Simulation summary

Co8UO4(SO4)7 (Cmm2) / r²SCAN+U / net magnetic moment: 0.00 μB/atom
Hf2AgN (Cmcm) / DFT-r2SCAN / net magnetic moment: 0.00 μB/atom
Ba5Nb2O9(O2) (Cmcm) / DFT-r2SCAN / net magnetic moment: 0.00 μB/atom
CaCu16Be7Ge8Te32 (P-4) / HSEsol / net magnetic moment: 0.00 μB/atom
Ru2Ir3B3 (Amm2) / DFT-r2SCAN / net magnetic moment: 0.00 μB/atom
Cs2Y2Ti3O10 (C2/c) / r²SCAN+U+rVV10 / net magnetic moment: 0.00 μB/atom
W2Ir7Tl (I4/mmm) / DFT-r2SCAN / net magnetic moment: 0.00 μB/atom
Y3NiSi3 (Imm2) / DFT-r2SCAN (remark: the magnetic order is undecided) / net magnetic moment: 0.11 μB/atom